Computed values

Within HSE06 on r2SCAN+rVV10 geometries, polar orthorhombic (Pca21) Hf₀.₅Zr₀.₅O₂ with Lu on 12.5% of the cation sites and Ta on 12.5% of the cation sites (zero external stress, one special quasi-random Hf₁₂Zr₁₂Lu₄Ta₄O₆₄ cell, domain-wall-free switching with interchange of the spacer and polar layers) (remark: another path to the same state is lower) is found to have a calculated band-gap energy (at the transition state) of 5.71 eV.

Mg on B's site in BN (F-43m) (charge -1) was studied in DFT-PBEsol, where its isotropic on-site force constant of Mg equals 29.5 eV/Å².

the dissociation step *CCHCHCC → *CHCC + *CHC on the (110) facet of Mo was studied in harmonic transition-state theory on rev-vdW-DF2 (remark: this method missed its lab check on barriers), where its log10 k_fwd (s⁻¹) at 200 °C equals 2.7, its log10 k_fwd (s⁻¹) at 300 °C equals 4.6, its log10 k_fwd (s⁻¹) at 400 °C equals 5.9 and its log10(k_rev/s⁻¹) at 300 °C, per site at unit coverages equals 0.9.

Within DFT-r2SCAN, an O atom (neighbours In at 2.04 Å (which has 5 O), In at 2.08 Å (5 O), In at 2.22 Å (5 O); 2.71 Å from the defect) at interstitial H (charge -1; as H on metal; nearest metals In at 1.8 Å, In at 1.8 Å, In at 3.2 Å, In at 3.3 Å and In at 3.5 Å) in amorphous In-Ga-Zn-O (In:Ga:Zn = 10:1:1) (remark: not checked against measurements; a learned potential made the glass; usually not the lowest form at this charge; includes a lasting rearrangement of the glass; without the cell's charged background, about 0.2 eV higher per unit of positive charge; with the core hole its sign may differ) is found to have an O 1s XPS binding energy shift (initial-state approximation) referenced to the mean of all O sites in the defect-free film of -0.16 eV and an initial-state O 1s core-level shift (CLS) from the same atom's binding energy in the pristine structure of -0.68 eV.

The reaction WF6 → WF5* + F* at a full inhibitor layer of aniline (bound by aniline + OH* → C6H6N* + H2O; 4.5 per nm²), less one molecule per cell, on non-crystalline Al₂O₃ with 7.2 surface OH groups per square nanometer (simulation cell cross-section 1.11 nm²) was studied in r2SCAN+rVV10 (remark: an unconfirmed saddle; one patch of a glass that a learned potential made; the slab has a lower form), where its reacting W-O distance at the transition state equals 2.06 Å, its reacting F-Al distance at the transition state equals 2.20 Å, its reacting W-F distance at the transition state equals 2.52 Å and its reacting O-Al distance at the transition state equals 1.91 Å.

the fragmentation of gaseous Sc(OH)₃ into Sc(OH)₂ and OH⁻ upon electron capture was studied in ωB97M-V//ωB97X-D3(BJ) (remark: not checked against measurements), where its thermochemical threshold Eth(0 K) equals 3.72 eV.

An O atom (bonded to 1 In, 1 Ga and 1 Zn; 3.34 Å from the defect) at an O vacancy holding one H (charge +1; as H on metal; the missing O was bonded to 1 In and 2 Zn; nearest metals Zn at 1.8 Å, In at 2.0 Å, Zn at 3.0 Å, Zn at 3.1 Å and Ga at 3.1 Å) in amorphous In-Ga-Zn oxide (In:Ga:Zn = 1:1:4) was studied in DFT-r2SCAN (remark: not checked against measurements; a learned potential made the glass; without the cell's charged background, about 0.2 eV higher per unit of positive charge; with the core hole its sign may differ), where its O 1s XPS binding energy shift (initial-state approximation) referenced to the mean of all O sites in the defect-free film equals 0.21 eV and its initial-state O 1s core-level shift (CLS) from the same atom's binding energy in the pristine structure equals 0.10 eV.

the gas-phase reaction HfCp2(NMe2)2 → HfCp2H(NMe2) + MeN=CH2 was studied in CCSD(T)//PBE0-D3(BJ) (remark: not checked against measurements), where its single-step barrier height in enthalpy at 298 K equals 217.4 kJ mol⁻¹.

Within HSE06 ΔSCF on r2SCAN geometries, a-InGaZnO₄ (cooling rate 270 K/ps) (pristine, quenched model 4) (remark: such values missed their lab check; a learned potential made the glass) is found to have a Δ(ΔBE) vs. crystalline In₂O₃ (mean O 1s BE minus mean In 3d BE) of 0.11 eV, a Δ(ΔBE) vs. crystalline β-Ga₂O₃ (mean O 1s BE minus mean Ga 2p BE) of -0.52 eV and a Δ(ΔBE) vs. crystalline ZnO (mean O 1s BE minus mean Zn 2p BE) of -0.39 eV.

InP (space group F-43m) doped with Ge to 1.2×10²¹ cm⁻³ (6.25% substitution of P) (ordered doping with neutral centers, lattice parameters constrained to undoped r2SCAN+rVV10 values, excluding spin-orbit coupling) was studied in DFT-r2SCAN (remark: not checked against measurements), where its distance of EF below the VB edge (undoped host, equal number of holes, jellium countercharge) equals 0.271 eV.

the acid dissociation [Al(C₄H₄O₆)(H₂O)₄]⁺(aq) ⇌ [Al(C₄H₃O₆)(H₂O)₃](aq) + H₂O + H⁺(aq) (ligand, in any protonation state: L-tartrate) was studied in ωB97M-V/SMD//B3LYP-D4 with no outer waters and a literature proton hydration energy (remark: this method missed its lab check; the method's mean absolute error on like measurements is 4.1 log units), where its acid dissociation constant (pKa) at 25 °C equals -1.8 and its standard molar Gibbs energy of reaction at 25 °C equals -10.0 kJ mol⁻¹.

Within DFT-r2SCAN, Sn-site Sb (SbSn) in tetragonal rutile tin dioxide is found to have an antimony Bader net charge at a total defect charge of +1 of 3.10 e.

Within harmonic transition-state theory on r2SCAN+rVV10//rev-vdW-DF2, the reaction Ti(N(CH3)2)2(NH)* + H* → Ti(N(CH3)2)(NH)* + HN(CH3)2* on N/Ti-terminated TiN(100) (remark: the same calculation in rev-vdW-DF2 missed its lab check on barriers; the saddle is only one stage's, and another may be higher; DFT didn't follow the whole path) is found to have a log10 of the forward rate constant in s⁻¹ at 200 °C, per site at unit coverages of -5.3, a log10 of the forward rate constant in s⁻¹ at 300 °C, per site at unit coverages of -1.9, a log10 of the forward rate constant in s⁻¹ at 400 °C, per site at unit coverages of 0.5 and a log10(k_rev/s⁻¹) at 300 °C, per site at unit coverages of 6.1.

Within DFT-r2SCAN, an O atom (bonded to 1 In, 1 Ga and 2 Zn; to 1 In, 1 Ga and 3 Zn without the defect; 3.38 Å from the defect) at an O vacancy (charge 0; the missing O was bonded to 1 In and 2 Ga; nearest metals Ga at 1.6 Å, Ga at 1.6 Å, In at 2.7 Å, Ga at 3.2 Å and Zn at 3.3 Å) in amorphous In-Ga-Zn-O (In:Ga:Zn = 2:1:2) (remark: such values missed their lab check; a learned potential made the glass) is found to have a ¹⁷O quadrupolar coupling constant C_Q of 2.65 MHz and an EFG asymmetry parameter η of 0.48.

Within RPBE//r2SCAN+rVV10, the etch step (*O)3Si(OH) + HCl(g) → (*O)2SiCl(OH) + *OH (HCl breaking the Si-O back bond) on amorphous SiO2 with 1.4 free OH per nm² (at the Si that starts bonded to O at 1.62, O at 1.64, O at 1.64 and O at 1.66 Å, whose 1.66 Å bond breaks, 1.45 nm² cell) (remark: not checked against measurements; one patch of a glass that a learned potential made; one site of one small amorphous model; the surface is metastable, as it has a lower form) is found to have a reactant adsorption energy (negative if bound) of 0.14 eV.

Within B3LYP-D4/C-PCM, the first intermediate in the aqueous cleavage of the Si-Si bond of Si(SiH3)(OH)2-SiH3 (a cluster model of silicon) by OH⁻ with N(CH3)4⁺ (3 further explicit waters, etchant at 1 mol/L, its parts already together, associative path; at this point: adduct) is found to have a Si–Si distance to the leaving group of 2.366 Å.

Within DFT-r2SCAN, an O atom (bonded to 1 In and 3 Zn at 1.98 to 2.14 Å) in amorphous indium-zinc oxide (1:3 In:Zn) (pristine, quenched model 4) (remark: such values missed their lab check; a learned potential made the glass) is found to have a ¹⁷O quadrupolar coupling constant C_Q of -2.43 MHz and an EFG asymmetry parameter η of 0.85.

Within DFT-PBEsol, the 180° DW on (100) in o-HfO₂ (Pca21) (with the tetragonal pattern reversed and the polar layers in register, at -2% biaxial strain across the polar axis) (remark: not checked against measurements) is found to have a wall energy of 175.8 mJ/m², an Eb for moving the whole wall by one step via oxygen crossing the cation plane of 49.2 mJ/m² and a change in polarization across the wall, with oxygen crossing the cation plane of 133.5 μC/cm2.

Within HSE06//r2SCAN+rVV10, the removal of one surface atom as H2O(g) on restructured bare (010) surface of β-Ga₂O₃ following adsorption of 2.9 molecules of HF per square nanometer (1.37 nm^2 surface supercell) (remark: not checked against measurements; a rebuilt layer, which a real surface needn't reach; an upper bound) is found to have a lowest-energy removal cost among the sites examined, any ligands taken off the surface of 2.11 eV.

An ordered monolayer of the phosphonic acid C11H25O4P (R-PO(OH)2 → RPO3H* + ½ H2, R = 11-hydroxyundecyl) on pristine (110) facet of W (4.04 molecules per square nanometre, with 2 in the computational cell) was studied in rev-vdW-DF2 (remark: this kind of calculation missed its lab check; such tilts were far too large), where its average cant angle of the tails, measured from the surface normal equals 42.5 deg.

A vacancy of Ga next to a vacancy of P in zinc-blende GaP (F-43m) (charge -3, spin 1/2, about Cs symmetry, nucleus: P with 4 Ga at 2.34 to 2.42 Å, 5.77 Å from the atom with the most spin, mean of 2 alike) was studied in PBEsol on HSE06 geometries (remark: the isotropic part lacks core polarization; in a test radical the isotropic part was over 25% off the all-electron value), where its ³¹P isotropic hyperfine interaction a_iso equals 127 MHz and its axial hyperfine parameter b of phosphorus-31 (with A∥ = a + 2b) equals 9.27 MHz.

gaseous SiCl4(PMe3) (name: tetrachloro(trimethylphosphine)silicon) was studied in ωB97M-V without VV10//ωB97X-D3(BJ) (remark: not checked against measurements), where its mean static electronic polarisability equals 21.2 Å³.

Within r2SCAN+rVV10//rev-vdW-DF2, CH₂C(O)CHCO adsorbed on the Ru(0001) surface (remark: the same calculation in rev-vdW-DF2 missed its lab check) is found to have an energy of formation from CH₄(g), H₂O(g) and H₂(g) of 3.94 eV.

the reactant complex of the gas-phase abstraction Ta((CH3)3CN)(N(CH3)2)3 + H → Ta((CH3)3CN)(CH3NCH2)(N(CH3)2)2 + H2 (doublet state) was studied in ωB97M-V//ωB97X-D3(BJ) (remark: not checked against measurements), where its H − H(separated reactants) at 298 K equals -36.1 kJ mol⁻¹.

Within RPBE, the Rh adatom on the Al-terminated RhAl(210) surface (CsCl structure) (lowest-energy termination, no surface reconstruction) (remark: the same calculation in r2SCAN missed its lab check on pure metals' adatoms; a lower path may exist; uses lower magnetic states in which it wasn't relaxed) is found to have an Em (⊥ [001]) of 2.38 eV and a Q⊥ (E_f + Em) for diffusion perpendicular to [001], stoichiometric crystal at 300 °C of 2.81 eV.

the Σ31 (7-32)[11-2] symmetric tilt grain boundary in fcc Rh was studied in DFT-r2SCAN (remark: not checked against measurements), where its work of separation (W_sep) equals 4.11 J/m².

Within DFT (LDA), Co segregated at the fcc Ir Σ5 (210)[001] symmetric tilt GB (solute in place of Ir, solute density per area 6.05 nm⁻²) is found to have a magnetic moment at the Co solute site of 1.05 Bohr magnetons.

Within RPBE, the Σ77 (8-23)[11-2] symmetric tilt grain boundary in CsCl-type IrAl (remark: not checked against measurements) is found to have a work of separation (W_sep) of 2.85 J/m².

Within optB88-vdW//r2SCAN+rVV10, RuO4 adsorbed on a full inhibitor layer of CF3COOH (bound by CF3COOH + NH2* → C2O2F3* + NH3; 3.4 per nm²), less one molecule per cell, on amorphous Si3N4 with 4.3 NH2 and 4.3 NH per nm² (1.16 nm² cell) (remark: not checked against measurements; one patch of a glass that a learned potential made; the slab has a lower form) is found to have an adsorption energy of the intact molecule, negative when bound of -0.65 eV.

the reaction CH3C(O)O* + O* → CH2C(O)O* + OH* on Ni(111) was studied in rev-vdW-DF2 (remark: the barrier may be too low, as DFT didn't follow the whole path), where its TS C···H distance (bond cleavage) equals 2.76 Å, its transition-state H–O distance for the bond being formed equals 0.98 Å, its rigid-slab imaginary frequency at the first-order saddle point, given as a positive number equals 26 1/cm, its net Bader charge of the adsorbate at the transition state equals -1.48 e and its ZPE difference between transition state and initial state equals -0.08 eV.

gaseous SnCl4(py) (name: tetrachloro(pyridine)tin) was studied in r2SCAN-D4//ωB97X-D3(BJ) (remark: not checked against measurements), where its vertical ionisation energy (VIE) equals 9.58 eV, its vertical electron affinity EA_v equals 1.08 eV, its adiabatic electron affinity Eea equals 2.15 eV and its vertical detachment energy (VDE) of the anion equals 3.11 eV.

gaseous MoCl(PMe3)2⁻ (triplet, anion of: chlorobis(trimethylphosphine)molybdenum) was studied in ωB97X-D3(BJ), where its r(Mo-Cl) equals 2.402 Å, its min. Mo-P distance (centre to ligand) equals 2.233 Å, its longest Mo–P distance from the central atom to a ligand equals 2.326 Å, its smallest ∠(Cl–Mo–P) equals 122 deg, its θ_max(Cl–Mo–P) equals 150 deg and its P–Mo–P valence angle equals 88 deg.